Computed values

- polar Pca2₁ phase of ZrO<sub>2</sub> with 6.25 cat.% In and compensating vacancies on 1.56% of O sites, (111) epitaxial film, biaxial strain of -2%, alloy modelled by one Zr<sub>30</sub>In<sub>2</sub>O<sub>63</sub> SQS, spatially uniform switching by oxygen transit through the metal planes, via Pbcm: r2SCAN+rVV10 volume per cation site (at the transition state) 32.92 Å³, calculated band gap (at the transition state) 3.79 eV
- aluminum-doped ZnTe (F-43m) with a dopant concentration of 2.8×10²⁰ atoms/cm³ (1.56% of the zinc replaced), periodic doping, neutral charge state, lattice vectors held at pristine r2SCAN+rVV10 values, SOC off: r2SCAN (remark: not checked against measurements) calculated band gap of the undoped host 1.861 eV
- Mn substituting for Si at the coincidence interface of C54 TiSi2(001) with N-terminated wurtzite AlN(000-1), substituting for Si 2.8 Å from the interface plane, one solute atom per 0.79 nm², matched at 4:9 surface cells, rotated by 0.1°, AlN strained by 2.5% and 1.9%, with a the shortest axis and c the longest: r2SCAN (remark: not checked against measurements; an idealized interface, with no sites tried inside the AlN) segregation energy from a substitutional site in bulk TiSi2 (negative if bound) -1.72 eV
- diamond (carbon), Zn at a substitutional site, charge -1, spin 1/2, about C3v symmetry, nucleus: Zn with 4 C at 1.78 to 1.85 Å, part of the defect, 1.85 Å from the atom with the most spin: r2SCAN on HSE06 geometries (remark: the isotropic part lacks core polarization) isotropic ⁶⁷Zn hyperfine coupling a -29.6 MHz, axial ⁶⁷Zn hyperfine coupling b (A∥ = a + 2b) 27.1 MHz